Computed values

| Formula | Space group | Theory | Average DOS within approximately ±0.4 eV of the Fermi level [states/eV per atom] | Spin polarization near E_F [%] | Largest single-site spin moment (m_max) [Bohr magnetons] |
|---|---|---|---|---|---|
| GaIn3Ir8Fe4 | Pm-3m | GGA-PBEsol | 0.877 | -66.27 | 3.230 |